DFT results

| formula | symmetry | method | result |
|---|---|---|---|
| CoPtGeSi | #31 | MACE-MPA-0 (machine-learned potential) | G_VRH 70.04 GPa; Hill Young's modulus E_H 183.8 GPa; VRH Poisson's ratio 0.312; polycrystalline longitudinal sound velocity 4.991 km s⁻¹; shear sound speed (polycrystalline) 2.607 km s⁻¹; Debye temperature from elastic constants 357.8 K |
| Ti8CuAgZn2 | I4/mmm | PET-OMat-S (machine-learned potential) | G_VRH 46.97 GPa; Hill Young's modulus E_H 122.8 GPa; maximum zone-centre phonon frequency ω_max of the modelled cell 278.9 1/cm; ΔH_mix relative to Ti4AgZn (P4/mmm) and Ti4CuZn (P4/mmm) 12.20 meV per atom; VRH Poisson's ratio 0.307; polycrystalline longitudinal sound velocity 5.397 km s⁻¹ |
| ScBaTe2F | #123 | PET-MAD-S 1.6 (machine-learned potential) | G_VRH 33.60 GPa; Hill Young's modulus E_H 83.28 GPa; elastic stiffness constant C11 106.7 GPa; elastic stiffness constant C12 29.79 GPa; elastic stiffness constant C13 18.58 GPa; elastic stiffness constant C33 132.4 GPa |
| VNb4TaC3 | #156 | PET-OMat-S (machine-learned potential) | G_VRH 85.43 GPa; Hill Young's modulus E_H 226.2 GPa; elastic stiffness constant C11 388.5 GPa; elastic stiffness constant C12 122.7 GPa; elastic stiffness constant C13 127.5 GPa; elastic stiffness constant C33 391.0 GPa |
| ZnCN2 | R-3m | PBEsol | G_VRH 32.37 GPa; Hill Young's modulus E_H 89.32 GPa; elastic stiffness constant C11 157.7 GPa; elastic stiffness constant C12 70.81 GPa; elastic stiffness constant C13 86.78 GPa |
| CuAlSTe | I212121 | r2SCAN | G_VRH 30.50 GPa; Hill Young's modulus E_H 79.50 GPa; VRH Poisson's ratio 0.303; polycrystalline longitudinal sound velocity 4.848 km s⁻¹; shear sound speed (polycrystalline) 2.576 km s⁻¹ |
| ZnCu2GeSe3Te | #8 | PET-OMat-S (machine-learned potential) | G_VRH 24.99 GPa; Hill Young's modulus E_H 65.29 GPa; VRH Poisson's ratio 0.306; polycrystalline longitudinal sound velocity 4.040 km s⁻¹; shear sound speed (polycrystalline) 2.135 km s⁻¹; Debye temperature from elastic constants 246.9 K |
| Mo2CSi | #44 | PET-MAD-S 1.6 (machine-learned potential) | G_VRH 128.1 GPa; Hill Young's modulus E_H 333.8 GPa; VRH Poisson's ratio 0.303; polycrystalline longitudinal sound velocity 7.500 km s⁻¹; shear sound speed (polycrystalline) 3.987 km s⁻¹; Debye temperature from elastic constants 580.1 K |
| AlAg2Ba2 | #71 | PET-OMAD-S (machine-learned potential) | G_VRH 12.15 GPa; Hill Young's modulus E_H 31.75 GPa; VRH Poisson's ratio 0.307; polycrystalline longitudinal sound velocity 2.720 km s⁻¹; shear sound speed (polycrystalline) 1.436 km s⁻¹; Debye temperature from elastic constants 155.2 K |
| Y2PdAuAl4 | Amm2 | PET-OMat-S (machine-learned potential) | G_VRH 48.20 GPa; Hill Young's modulus E_H 123.3 GPa; VRH Poisson's ratio 0.279; polycrystalline longitudinal sound velocity 4.984 km s⁻¹; shear sound speed (polycrystalline) 2.760 km s⁻¹; Debye temperature from elastic constants 341.1 K |
| Cd3HgTe4 | P-4m2 | PET-OMAD-S (machine-learned potential) | G_VRH 12.48 GPa; Hill Young's modulus E_H 33.91 GPa; elastic stiffness constant C11 60.69 GPa; elastic stiffness constant C12 24.32 GPa; elastic stiffness constant C13 35.34 GPa; elastic stiffness constant C33 49.23 GPa |
| Sc3As2Bi | P-3m1 | MACE-MPA-0 (machine-learned potential) | G_VRH 42.01 GPa; Hill Young's modulus E_H 106.4 GPa; elastic stiffness constant C11 127.1 GPa; elastic stiffness constant C12 41.21 GPa; elastic stiffness constant C13 57.60 GPa; elastic stiffness constant C33 115.8 GPa |
| ordered Ta0.5Nb0.5As0.5Sb0.5 | #7 | PET-OMAD-S (machine-learned potential) | G_VRH 69.84 GPa; Hill Young's modulus E_H 182.0 GPa; VRH Poisson's ratio 0.303; polycrystalline longitudinal sound velocity 4.905 km s⁻¹; shear sound speed (polycrystalline) 2.607 km s⁻¹; Debye temperature from elastic constants 325.0 K |
| ordered TiSnTe1.5S0.5Se2 | #1 | PBEsol | G_VRH 8.07 GPa; Hill Young's modulus E_H 20.41 GPa; maximum zone-centre phonon frequency ω_max of the modelled cell 407.2 1/cm; ΔH_mix relative to TiSnS2Se2 (C2) and TiSnTe2Se2 (C2) 1.402 meV per atom; VRH Poisson's ratio 0.266; polycrystalline longitudinal sound velocity 2.275 km s⁻¹ |
| Ca3ZnO4 | I4/mmm | PBEsol | G_VRH 75.81 GPa; Hill Young's modulus E_H 189.3 GPa; elastic stiffness constant C11 221.3 GPa; elastic stiffness constant C12 62.01 GPa; elastic stiffness constant C13 78.34 GPa |
| Cd2ZnLa3 | #123 | PET-MAD-S 1.6 (machine-learned potential) | G_VRH 9.99 GPa; Hill Young's modulus E_H 27.93 GPa; elastic stiffness constant C11 48.53 GPa; elastic stiffness constant C12 42.23 GPa; elastic stiffness constant C13 44.08 GPa; elastic stiffness constant C33 50.97 GPa |